Computed values

At the r2SCAN meta-GGA level, an iron substitutional on indium (FeIn) in ordered In0.125Al0.875N (space group Cm) (chemically ordered alloy) (remark: this charge state isn't settled) shows a distance between Fe and its nearest neighbor N in the +2 charge state of 1.84 Å and a distance of the Fe atom from the lattice site, charge +2 of 0.03 Å. According to r2SCAN meta-GGA, an iron interstitial (Fe(i)) in YAl3N4 (space group Cm) (chemically ordered alloy) (remark: this charge state isn't settled) has a distance between Fe and its nearest neighbor N in the +3 charge state of 1.93 Å, a distance between Fe and its nearest neighbor N in the +2 charge state of 1.98 Å, a distance between Fe and its nearest neighbor N in the -1 charge state of 1.91 Å and a distance between Fe and its nearest neighbor N in the -3 charge state of 1.92 Å. According to r2SCAN meta-GGA, an iron substitutional on gallium (FeGa) in GaN has a distance between Fe and its nearest neighbor N in the -1 charge state of 2.01 Å and a distance of the Fe atom from the lattice site, charge -1 of 0.01 Å. At the HSE06 hybrid DFT level, an iron interstitial (Fe(i)) in alpha-Si3N4 shows a distance between Fe and its nearest neighbor N in the +2 charge state of 2.24 Å, a distance between Fe and its nearest neighbor N in the +1 charge state of 2.31 Å, a distance between Fe and its nearest neighbor N in the -1 charge state of 2.33 Å, a distance between Fe and its nearest neighbor N in the -3 charge state of 2.15 Å and a distance between Fe and its nearest neighbor Si in the -4 charge state of 2.10 Å.